compound & method & remark & ZPE correction to E$_{a}$ for passing through the sheet, from the adsorbed configuration [eV] \\
\hline
single O atom on free-standing 1H-WSe$_{2}$ (monolayer), two Se vacancies, one per face, at the shortest possible distance & r2SCAN+rVV10 & bonds of the sheet break open; only between two bound sites, not for getting free; assumes that the spin changes freely; leaving the opening costs more & -0.04 \\